Calculated properties

## 2H-aluminum nitride, vacancy–silicon defect pair (Va_{Al}–Si_{Al}), charge +1, spin 3/2, about C1 symmetry, nucleus: Al with 4 N at 1.87 to 1.89 Å, 4.64 Å from the atom with the most spin
r2SCAN on HSE06 geometries results
remark: the ground state is unsure; the isotropic part lacks core polarization
²⁷Al isotropic hyperfine coupling constant: -9.38 MHz
²⁷Al anisotropic hyperfine constant b (A∥ = a + 2b): 0.23 MHz